DFT results

half-Heusler yttrium palladium bismuthide(210) surface by r2SCAN => surface energy γ 1.15 J m-2